Task: estimate the HSE result for Zr$_{4}$V$_{8}$W$_{4}$C$_{7}$N (Fmm2) (remark: doubtful: it includes the strain energy of another functional's geometry).
Answer: energy of mixing ΔE$_{mix}$ (reference states: ZrV$_{2}$WN$_{2}$ and ZrV$_{2}$WC$_{2}$, both in space group Pmma) 9.635 meV atom⁻¹